Computed values

C₄H₂N₃S₂ (P-1) / r2SCAN+rVV10 / C 2p PDOS per atom integrated over occupied states 2.4 / occupied C 2p band centre relative to the VBM -6.68 eV / H 1s PDOS per atom integrated over occupied states 0.6 / occupied H 1s band centre relative to the VBM -7.17 eV / N 2p PDOS per atom integrated over occupied states 3.3 / occupied N 2p band centre relative to the VBM -4.89 eV
Mo₂CrGe (molybdenum chromium germanide) (P4₂/mmc) / r2SCAN / Mo 4d PDOS per atom integrated over occupied states 5.3 / normalized first moment of the occupied Mo 4d projected density of states about E_F -2.92 eV / Cr 3d PDOS per atom integrated over occupied states 5.0 / normalized first moment of the occupied Cr 3d projected density of states about E_F -2.36 eV / Ge 4s PDOS per atom integrated over occupied states 1.2 / normalized first moment of the occupied Ge 4s projected density of states about E_F -10.20 eV
La₂NiGe₂ (lanthanum nickel germanide) (C2/m) / r2SCAN / La 5d PDOS per atom integrated over occupied states 2.2 / normalized first moment of the occupied La 5d projected density of states about E_F -2.10 eV / La 4f PDOS per atom integrated over occupied states 0.2 / normalized first moment of the occupied La 4f projected density of states about E_F -1.47 eV / Ni 3d PDOS per atom integrated over occupied states 8.8 / normalized first moment of the occupied Ni 3d projected density of states about E_F -1.81 eV
MoOSe₉Ta₄ (R3m) / r2SCAN+rVV10 / Se 4p PDOS per atom integrated over occupied states 4.2 / normalized first moment of the occupied Se 4p projected density of states about E_F -3.25 eV
Sc₃Ni₇Si₄ (scandium nickel silicide) (C2/m) / r2SCAN / Sc 3d PDOS per atom integrated over occupied states 2.0 / normalized first moment of the occupied Sc 3d projected density of states about E_F -2.49 eV / Ni 3d PDOS per atom integrated over occupied states 8.9 / normalized first moment of the occupied Ni 3d projected density of states about E_F -2.33 eV / Si 3p PDOS per atom integrated over occupied states 3.2 / normalized first moment of the occupied Si 3p projected density of states about E_F -3.82 eV
YIrGe (yttrium iridium germanide) (Pnma) / r2SCAN / Y 4d PDOS per atom integrated over occupied states 2.1 / normalized first moment of the occupied Y 4d projected density of states about E_F -2.70 eV / Ir 5d PDOS per atom integrated over occupied states 8.0 / normalized first moment of the occupied Ir 5d projected density of states about E_F -2.88 eV / Ge 4s PDOS per atom integrated over occupied states 1.3 / normalized first moment of the occupied Ge 4s projected density of states about E_F -9.45 eV
CCo₂Nd₂Si (Immm) / r2SCAN / C 2p PDOS per atom integrated over occupied states 3.3 / normalized first moment of the occupied C 2p projected density of states about E_F -3.71 eV
Al₃Au₂Hf₂PtZr (Amm2) / r2SCAN / Au 5d PDOS per atom integrated over occupied states 9.4 / normalized first moment of the occupied Au 5d projected density of states about E_F -5.85 eV / Al 3p PDOS per atom integrated over occupied states 2.5 / normalized first moment of the occupied Al 3p projected density of states about E_F -3.51 eV